First-principles data

Formula & Symmetry & Functional & Calculated band gap [eV] \\
\hline
Hf2ZrSiO8 & Cm & HSE06 & 5.28 \\